short-circuited TiN(111)/Pca2_1-Hf₀.₅Zr₀.₅O₂(001)/TiN(111) heterostructure with each electrode terminated by its Ti plane, 8 cation planes thick, ordered alloy, rock-salt TiN strained to fit the film, abrupt single-domain model, polarization counted from cubic fluorite, polarized from bottom to top, with one added O atom between cation planes 2 and 3 from the bottom, one per 79 Å², neutral cell, planes counted from the interface that the polarization points away from
functional: r²SCAN+rVV10
remark: not checked against measurements; the film became distorted at an interface
defect-induced band-edge shift in cation plane 7 (referenced to EF): 0.11 eV
defect-induced band-edge shift in cation plane 8 (referenced to EF): 0.02 eV